- reaction MoH(Cp)* → Mo(Cp)* + H* on Mo(321): r2SCAN+rVV10//rev-vdW-DF2 (remark: the same calculation in rev-vdW-DF2 missed its lab check) energy barrier for the surface reaction from the adsorbed initial state 0.18 eV
- CF₃C(O)₂CHC(CF₃)O(a) → CHC(CF₃)O(a) + CF₃C(O)O(a) on the ruthenium (0001) surface: RPBE//rev-vdW-DF2 energy barrier for the surface reaction from the adsorbed initial state 0.16 eV